First-principles data

According to r²SCAN+rVV10, an I atom (in HI2OTi; bonded to Ti; accepting an H bond from O; one of 2 alike) of the adsorbed product of the step O-TiI3* + H2O → O-TiI2(OH)* + HI (earlier: TiI4 binds at O-H and loses I as HI) on hydroxylated (001) surface of anatase TiO2 with 4.7 terminal OH groups per nm² (coverage 0.78 per nm²) (remark: the real surface's full reconstruction is left out; the product may have lower forms) has a bond length I-Ti of 2.67 Å, a hydrogen-bond length from H to its acceptor (accepted from O) of 2.59 Å and a height above the adsorbate-free surface's top heavy atom of 2.8 Å.